Computed values

According to DFT (r2SCAN), Ca4BiS2Br [I4/mmm] has a relative permittivity ε_r (electronic contribution, averaged over directions) of 5.815 and a polarization-averaged long-wavelength refractive index of 2.412.
At the HISS level, rhombohedral tantalum selenide TaSe2 [R-3m, #166] (biaxially strained by +2% in the (0001) plane) shows a calculated band gap of 0.0 eV. As measured, unstrained TaSe2 (phase not stated) has a band gap of 0 eV (a metal, no gap).
According to r2SCAN+D3(BJ), tetragonal titanium tantalum sulfide TiTaS [P4/nmm, #129] has a near-Fermi-level density of states (DOS, window half-width ≈ 0.4 eV) of 0.501 states/eV per atom and a highest Γ-point phonon frequency of the simulation cell of 366.0 1/cm.
At the hybrid DFT (HSE06) level, tetragonal ordered BaS0.25Se0.75 [P4/mmm, #123] shows a formation energy per atom of -2.3 eV/atom.